First-principles data

Crystal	Symmetry	Theory	Computed E_gap [eV]
Cs2AgO	C2/m	HSE06 hybrid DFT	1.62